First-principles data

Compound & System & Theory & Remark & Hf 4f7/2 binding energy (referenced to the vacuum level of the adsorbate-free surface, calibrated to one measured line) [eV] \\
\hline
fluorinated monoclinic HfO2(-111), with 18.3 F per nm² & surface Hf atom (bonded to 4 F and 4 O; 2.3 Å below the adsorbate-free surface's top heavy atom) beside intact adsorbed BF3, coverage 0.76 per nm² & HSE06 ΔSCF on r²SCAN+rVV10 geometries & its lab check passed, but had no case like this; the surface is metastable, as it has a lower form; its calibration, in a metal, may not carry over; a bond of the surface opens; less sure for a transition metal in a compound & 25.27 \\